Calculated properties

According to HSE06, B5PAsSb3 in R3m ((10-10) in-plane biaxial strain of +1.5%, no out-of-plane cell relaxation) has a theoretical minimum direct band gap of 1.644 eV, an E_strained − E_unstrained of 7.016 meV atom⁻¹ and an average in-plane stress (σxx + σyy)/2 (tensile > 0) of 4.607 GPa. At the PBEsol level, PbBeZn2S4 in P3m1 shows a theoretical E_gap of 0.60 eV. According to HISS, TaLuAs2 in P63/mmc (remark: without LO-TO splitting) has a highest Γ-point phonon frequency of 259 cm-1. At the r2SCAN level, GaCd2AgO4 in I-42m (remark: without LO-TO splitting) shows a highest Γ-point phonon frequency of 645 cm-1. According to HSE06, PdTa4 in I4/mmm (remark: without LO-TO splitting) has a highest Γ-point phonon frequency of 188 cm-1. According to HSE06, AlCuYCa in F-43m has a density of electronic states g(E) within roughly 0.2 eV on either side of the Fermi level of 0.461 states/eV per atom, a Fermi velocity averaged over the Fermi surface of 5.970 10⁵ m/s, a Voigt–Reuss–Hill shear modulus of 28.21 GPa, a Hill-averaged Young's modulus of 71.68 GPa, a c11 of 70.87 GPa and a c12 of 42.65 GPa. At the PBE0 level, chalcopyrite GaP0.5As0.5 shows a theoretical E_gap of 2.64 eV. In experiments on GaP0.5As0.5 (alloy, F-43m), the band gap is 2.05 eV. According to PBEsol, ordered Ti0.5Zr0.5Zn in Fm-3m (in the HfZrZn2 lattice) (remark: doubtful) has an electrical resistivity at 300 K of 37.4 micro-ohm cm.